Relaxed structures from a DFT study of O on Se's site beside O on Se's site across the layer in free-standing monolayer 2H-MoSe2

They can include metastable forms and reference structures, such as a clean host or a free molecule. Learned potentials proposed many of the starting structures, and made any amorphous part.

A slab (Mo36O2Se70), relaxed in HSE06:
108
Lattice="19.6876 0 0 -9.8438 17.05 0 0 0 19" pbc="T T F"
Se 4.901 4.724 7.849
Se 11.485 4.73 7.85
Se 14.778 4.723 7.844
Se -0.003 7.544 7.849
Se 9.838 7.574 7.849
Se 13.125 7.571 7.847
Se -4.929 10.415 7.849
Se 11.478 10.423 7.847
Se 9.839 13.277 7.845
Se -4.952 16.117 7.849
Se 3.183 1.909 7.858
Se 6.525 1.898 7.857
Se 9.839 1.895 7.855
Se 13.153 1.897 7.855
Se 16.497 1.907 7.856
Se -1.61 4.644 7.856
Se 1.604 4.644 7.859
Se 8.192 4.73 7.852
Se -3.273 7.544 7.851
Se 3.266 7.544 7.857
Se 6.552 7.57 7.853
Se -1.644 10.406 7.853
Se 1.639 10.405 7.856
Se 4.92 10.414 7.856
Se 8.198 10.423 7.851
Se -6.588 13.284 7.851
Se -3.294 13.264 7.852
Se -0.003 13.259 7.854
Se 3.287 13.263 7.857
Se 6.579 13.283 7.856
Se -1.654 16.107 7.856
Se 1.646 16.106 7.856
Se 4.944 16.115 7.851
Se -8.268 16.174 7.856
Se 8.26 16.174 7.857
O -0.004 1.892 8.342
Mo 3.242 0.017 9.5
Mo 6.536 0.003 9.501
Mo 9.84 0.001 9.502
Mo 13.143 0.003 9.501
Mo 16.437 0.018 9.5
Mo -0.004 0.208 9.5
Mo -1.462 2.733 9.499
Mo 1.453 2.733 9.501
Mo 4.87 2.844 9.502
Mo 8.185 2.838 9.502
Mo 11.494 2.839 9.5
Mo 14.809 2.844 9.499
Mo -0.004 5.641 9.5
Mo 3.258 5.636 9.503
Mo 16.421 5.637 9.497
Mo 6.547 5.674 9.502
Mo 9.839 5.678 9.499
Mo 13.132 5.674 9.496
Mo -1.639 8.5 9.498
Mo 1.63 8.5 9.502
Mo 4.91 8.51 9.503
Mo 8.197 8.523 9.5
Mo 11.482 8.523 9.496
Mo 14.769 8.51 9.495
Mo -3.289 11.362 9.497
Mo -0.004 11.358 9.501
Mo 3.281 11.362 9.503
Mo 6.565 11.376 9.501
Mo 9.84 11.376 9.497
Mo 13.114 11.376 9.495
Mo -4.942 14.222 9.498
Mo -1.649 14.208 9.5
Mo 1.641 14.208 9.503
Mo 4.934 14.222 9.502
Mo 8.227 14.244 9.5
Mo 11.452 14.244 9.497
O -0.005 1.892 10.657
Se 3.182 1.907 11.144
Se 6.526 1.897 11.147
Se 9.84 1.896 11.147
Se 13.154 1.899 11.145
Se 16.496 1.909 11.142
Se -1.613 4.645 11.141
Se 1.602 4.643 11.144
Se 8.194 4.731 11.15
Se 11.487 4.732 11.147
Se -3.276 7.544 11.142
Se 3.265 7.544 11.148
Se 9.841 7.575 11.147
Se 13.126 7.572 11.144
Se -4.93 10.414 11.142
Se -1.648 10.405 11.144
Se 1.637 10.405 11.148
Se 4.922 10.415 11.149
Se 8.202 10.423 11.148
Se 11.48 10.422 11.145
Se -6.588 13.282 11.142
Se -3.297 13.262 11.144
Se -0.005 13.258 11.148
Se 3.288 13.263 11.149
Se 6.581 13.284 11.146
Se -1.654 16.106 11.147
Se 1.646 16.107 11.148
Se -8.268 16.172 11.142
Se 8.261 16.174 11.143
Se 4.901 4.724 11.156
Se 14.778 4.725 11.15
Se -0.006 7.544 11.151
Se 6.554 7.571 11.151
Se 9.841 13.276 11.151
Se -4.954 16.114 11.15
Se 4.945 16.116 11.152

A slab (Mo36O2Se70), relaxed in rev-vdW-DF2:
108
Lattice="19.8217 0 0 -9.9108 17.1661 0 0 0 19" pbc="T T F"
Se 3.21 1.924 7.834
Se 6.576 1.913 7.83
Se 9.912 1.911 7.832
Se 13.246 1.913 7.834
Se 16.611 1.923 7.837
Se -1.62 4.679 7.835
Se 1.619 4.679 7.834
Se 4.939 4.759 7.823
Se 8.254 4.766 7.828
Se 11.569 4.766 7.829
Se 14.882 4.758 7.826
Se -3.293 7.599 7.832
Se 0 7.597 7.826
Se 3.293 7.6 7.83
Se 6.603 7.626 7.828
Se 9.911 7.63 7.829
Se 13.219 7.625 7.829
Se -4.959 10.488 7.831
Se -1.653 10.479 7.831
Se 1.653 10.479 7.831
Se 4.959 10.489 7.832
Se 8.26 10.497 7.83
Se 11.561 10.497 7.829
Se -6.628 13.376 7.832
Se -3.314 13.356 7.831
Se 0.001 13.352 7.83
Se 3.314 13.357 7.833
Se 6.628 13.376 7.833
Se 9.91 13.371 7.826
Se -4.983 16.228 7.827
Se -1.661 16.219 7.831
Se 1.662 16.219 7.833
Se 4.983 16.229 7.83
Se -8.32 16.285 7.836
Se 8.319 16.285 7.838
O 0 1.907 8.323
Mo 3.269 0.02 9.499
Mo 6.586 0.006 9.499
Mo 9.911 0.003 9.5
Mo 13.236 0.006 9.502
Mo 16.553 0.021 9.503
Mo 0 0.211 9.501
Mo -1.469 2.756 9.501
Mo 1.47 2.756 9.499
Mo 4.909 2.864 9.499
Mo 8.245 2.861 9.499
Mo 11.577 2.861 9.501
Mo 14.913 2.864 9.502
Mo 0 5.681 9.499
Mo 3.283 5.681 9.498
Mo 6.596 5.716 9.499
Mo 9.911 5.72 9.5
Mo 13.225 5.716 9.501
Mo 16.539 5.68 9.501
Mo -4.948 8.571 9.5
Mo -1.646 8.561 9.499
Mo 1.646 8.561 9.499
Mo 4.948 8.571 9.499
Mo 8.257 8.584 9.5
Mo 11.564 8.584 9.5
Mo -3.307 11.442 9.499
Mo 0 11.438 9.499
Mo 3.307 11.442 9.5
Mo -6.614 11.456 9.5
Mo 6.614 11.457 9.501
Mo 9.911 11.457 9.501
Mo -4.971 14.321 9.499
Mo -1.657 14.308 9.499
Mo 1.657 14.308 9.501
Mo 4.972 14.321 9.502
Mo 8.285 14.344 9.502
Mo 11.537 14.344 9.501
O 0.001 1.908 10.678
Se 3.211 1.924 11.163
Se 6.576 1.913 11.167
Se 9.91 1.911 11.169
Se 13.246 1.913 11.17
Se 16.612 1.924 11.167
Se -1.619 4.679 11.165
Se 1.62 4.679 11.163
Se 4.939 4.759 11.173
Se 8.253 4.766 11.17
Se 11.568 4.766 11.172
Se 14.883 4.76 11.176
Se -3.292 7.6 11.168
Se 0 7.598 11.171
Se 3.292 7.599 11.167
Se 6.602 7.625 11.17
Se 9.911 7.629 11.171
Se 13.219 7.626 11.172
Se -4.958 10.489 11.168
Se -1.653 10.479 11.167
Se 1.652 10.478 11.167
Se 4.958 10.488 11.168
Se 8.26 10.496 11.172
Se 11.562 10.497 11.172
Se -6.627 13.376 11.168
Se -3.314 13.356 11.168
Se 0 13.351 11.169
Se 3.313 13.356 11.169
Se 6.628 13.376 11.17
Se 9.911 13.37 11.177
Se -4.983 16.229 11.172
Se -1.662 16.219 11.168
Se 1.66 16.219 11.169
Se 4.983 16.228 11.175
Se -8.319 16.285 11.165
Se 8.32 16.285 11.167

A slab (Mo36O2Se70, charge -1, net moment 1 μB), relaxed in rev-vdW-DF2:
108
Lattice="19.8217 0 0 -9.9108 17.1661 0 0 0 19" pbc="T T F"
Se 3.208 1.925 7.84
Se 6.573 1.909 7.83
Se 9.906 1.908 7.834
Se 13.241 1.909 7.828
Se 16.604 1.921 7.835
Se -1.624 4.675 7.838
Se 1.62 4.676 7.841
Se 4.936 4.757 7.827
Se 8.249 4.763 7.831
Se 11.564 4.764 7.831
Se 14.879 4.756 7.829
Se -3.296 7.599 7.831
Se -0.004 7.594 7.831
Se 3.288 7.6 7.829
Se 6.598 7.624 7.831
Se 9.906 7.627 7.829
Se 13.217 7.624 7.832
Se -4.962 10.487 7.833
Se -1.656 10.476 7.834
Se 1.647 10.476 7.834
Se 4.954 10.486 7.834
Se 8.256 10.494 7.831
Se 11.559 10.495 7.832
Se -0.005 13.348 7.83
Se -6.629 13.373 7.831
Se -3.318 13.354 7.834
Se 3.309 13.354 7.833
Se 6.622 13.374 7.829
Se 9.907 13.369 7.829
Se -4.989 16.226 7.831
Se -1.666 16.215 7.834
Se 1.657 16.216 7.832
Se 4.978 16.225 7.827
Se -8.327 16.282 7.838
Se 8.314 16.279 7.835
O -0.008 1.903 8.32
Mo 3.262 0.018 9.5
Mo 6.583 0.007 9.5
Mo 9.906 -0.001 9.499
Mo 13.231 0.007 9.498
Mo 16.547 0.017 9.498
Mo -0.009 0.21 9.499
Mo -1.473 2.748 9.499
Mo 1.456 2.746 9.5
Mo 4.915 2.862 9.5
Mo 8.237 2.855 9.499
Mo 11.577 2.854 9.498
Mo 14.903 2.856 9.498
Mo -0.005 5.677 9.5
Mo 3.285 5.689 9.5
Mo 6.592 5.714 9.5
Mo 9.906 5.72 9.499
Mo 13.221 5.714 9.499
Mo 16.537 5.686 9.499
Mo -4.948 8.57 9.5
Mo -1.653 8.558 9.5
Mo 1.646 8.558 9.5
Mo 4.94 8.568 9.5
Mo 8.255 8.58 9.499
Mo 11.558 8.58 9.5
Mo -3.311 11.439 9.5
Mo -0.004 11.439 9.5
Mo 3.3 11.44 9.499
Mo -6.615 11.457 9.5
Mo 6.609 11.46 9.499
Mo 9.907 11.453 9.499
Mo -4.978 14.316 9.5
Mo -1.658 14.304 9.5
Mo 1.649 14.303 9.499
Mo 4.969 14.316 9.498
Mo 8.273 14.34 9.498
Mo 11.541 14.339 9.5
O -0.008 1.903 10.679
Se 3.208 1.924 11.16
Se 6.573 1.909 11.17
Se 9.907 1.908 11.163
Se 13.241 1.909 11.167
Se 16.603 1.921 11.162
Se -1.625 4.674 11.161
Se 1.62 4.676 11.159
Se 4.937 4.757 11.173
Se 8.25 4.763 11.168
Se 11.564 4.763 11.166
Se 14.879 4.755 11.169
Se -3.296 7.599 11.169
Se -0.004 7.593 11.169
Se 3.289 7.6 11.171
Se 6.598 7.625 11.168
Se 9.906 7.626 11.17
Se 13.216 7.624 11.167
Se -4.962 10.486 11.167
Se -1.656 10.476 11.166
Se 1.648 10.477 11.166
Se 4.954 10.487 11.164
Se 8.255 10.495 11.167
Se 11.559 10.494 11.168
Se -0.004 13.349 11.169
Se -6.63 13.373 11.169
Se -3.318 13.355 11.166
Se 3.309 13.355 11.164
Se 6.622 13.374 11.168
Se 9.906 13.369 11.169
Se -4.988 16.227 11.169
Se -1.665 16.216 11.165
Se 1.657 16.216 11.164
Se 4.978 16.225 11.168
Se -8.327 16.282 11.161
Se 8.313 16.279 11.162
